Calculated properties

r²SCAN+rVV10 predicts that O8Re2Sr in P-3m1 has an electron eff. mass (ab plane) of 1.8 m_e and an effective mass of electrons along the crystallographic c axis of 2.4 m_e.

r²SCAN+rVV10 predicts that AlInSe5Sr2 in Cmc21 has an electron effective mass me* along the a direction of 0.20 m_e, an electron effective mass along b of 0.42 m_e and an effective mass of electrons along the crystallographic c axis of 0.50 m_e.

r²SCAN+rVV10 predicts that CsI6ScY in C2 has an electron effective mass me* along the a direction of 1.5 m_e, an electron effective mass along b of 15 m_e and an electron effective mass perpendicular to the ab plane of 40 m_e.

r²SCAN+U+rVV10 predicts that Cl4MnNaTl in P21/m has a me* (3° from c*) of 0.89 m_e, an electron effective mass along b of 1.5 m_e and an effective electron mass at 3° to the a direction of 2.3 m_e.

DFT (r2SCAN) gives Cr2O10Rb2U in P-1 an electron m* at 4° relative to [1−11] of 42 m_e.

DFT (r2SCAN) predicts that NaO12S3ScZn in R3c has an electron eff. mass (ab plane) of 40 m_e and an effective mass of electrons along the crystallographic c axis of 38 m_e.

r²SCAN+U predicts that Cl8HgMn4 in C2/m has an electron effective mass along b of 0.84 m_e.

r²SCAN+rVV10 predicts that C8H6FKO3 in P21/c has an electron effective mass along b of 2.2 m_e and an effective mass of electrons along the crystallographic c axis of 2.3 m_e.

r²SCAN+rVV10 predicts that CaAtCl in C2/m has an effective electron mass at 3° to the c direction of 0.77 m_e, an electron effective mass along b of 1.2 m_e and a conduction-band effective mass 3° off the bc-plane normal of 5.4 m_e.

r²SCAN+U predicts that CrFeLi2O8P2 in P21/m has an electron effective mass along b of 2.8 m_e.

DFT (r2SCAN) gives F6HgSr2 in Immm an electron effective mass me* along the a direction of 0.65 m_e, an electron effective mass along b of 0.76 m_e and an effective mass of electrons along the crystallographic c axis of 0.89 m_e.

DFT (r2SCAN) gives KO3TiTl in C2/c an electron effective mass along b of 0.54 m_e, an electron m* at 9° relative to [101] of 0.75 m_e and an electron effective mass along [10−1] of 4.2 m_e.

DFT (r2SCAN) predicts that H2La2SeTe in P-3m1 has an electron eff. mass (ab plane) of 0.36 m_e and an effective mass of electrons along the crystallographic c axis of 0.61 m_e.

DFT (r2SCAN) gives Sr6CaHf(BO3)6 in R-3 an electron eff. mass (ab plane) of 1.0 m_e and an effective mass of electrons along the crystallographic c axis of 1.3 m_e.

r²SCAN+rVV10 gives C24H30N4O6P2 in P-1 an electron effective mass me* along the a direction of 1.9 m_e and an electron m* at 2° relative to [01−1] of 41 m_e.

r²SCAN+rVV10 predicts that C12H16N6O2 in C2/c has an effective electron mass at 5° to the c direction of 2.5 m_e and a conduction-band effective mass 5° off the bc-plane normal of 9.8 m_e.